HSE06 run on Y2SnN2 (I4/mmm) finished: calculated E_gap = 0.00 eV
Stillinger-Weber (force field) run on Cd3HgZn2Te6 (P3m1), at 1 GPa (remark: without LO-TO splitting) finished: maximum zone-center phonon frequency (no LO-TO splitting) = 269 cm^-1
mBEEF run on AuMoTi₂ (P4/mmm) finished: cell volume per atom = 16.0 Å3/atom
r2SCAN+D3(BJ) run on Ca3In2As4 (C2/m) finished: heat of formation = -0.99 eV/atom